Computed values

| compound | space group | theory | result |
|---|---|---|---|
| monoclinic dititanium trioxide | C2/c | r2SCAN+U | calculated Kane energy of the transition across the least direct gap 0.02 eV; calculated height of the onset of absorption above the band gap 0.10 eV; birefringence at 589 nm 0.190; refractive index at 589 nm 2.33 |
| orthorhombic diantimony trisulfide | Pnma | r2SCAN | calculated Kane energy of the transition across the least direct gap 0.00 eV |